Calculated properties

| Crystal | Case | Method | Remark | Lower bound on the uptake rate on Ru(0001) relative to that on SiOCH at 150 °C, as log10 | Upper bound of log_10(r_Ru(0001)/r_SiOCH), r = uptake rate, at 150 °C |
|---|---|---|---|---|---|
| uncovered Ru(0001) compared with a SiOCH surrogate, methylated amorphous SiO$_{2}$ carrying 2.8 Si-bound CH$_{3}$ and 1.4 OH per nm² | initial uptake of bis(acetylacetonato)dicarbonylruthenium after the inhibitor aniline (100 Pa; a full layer wherever it stays), P$_{prec}$ = 10 Pa | transition-state theory on r2SCAN+rVV10 (no better than guessing on published processes) | this method missed its lab check on sticking probabilities; first steps on ideal surfaces, not a film's selectivity; one patch of a glass that a learned potential made; the limits are for a further step that takes 1 s or no time; the slab may have a lower form; this approach missed its lab check on selectivity; uptake on Ru(0001) may be too high; uptake on SiOCH is rough | 10.5 | 12.1 |